Task: estimate the HSE06 result for FeInRh2 (space group P4/mmm) (at 12 GPa).
Answer: net magnetic moment 1.28 μB per atom